Computed values

second intermediate in the aqueous cleavage of the Si-Si bond of SiHF-Si on an edge of a ten-atom cage cut from silicon and capped with H, as on a (100) face (a cluster model of silicon) by F⁻ with NH4⁺, 3 further explicit waters, etchant at 1 mol/L, its parts already together, associative path; at this point: with the bond broken and a new group on the center by ωB97M-V/SMD//B3LYP-D4 => IAO net charge q(Si) of the central atom 1.33 e, IAO partial charge of the leaving silicon atom -0.38 e
third transition state in the aqueous cleavage of the Si-Si bond of SiH(OH)-SiH2 in the ring SiH(OH)(SiH2)5 (a cluster model of amorphous silicon) by F⁻, 3 further explicit waters, etchant at 1 mol/L, associative path; at this point: H transfer by ωB97M-V/SMD//B3LYP-D4 => IAO net charge q(Si) of the central atom 1.28 e, IAO partial charge of the leaving silicon atom -0.15 e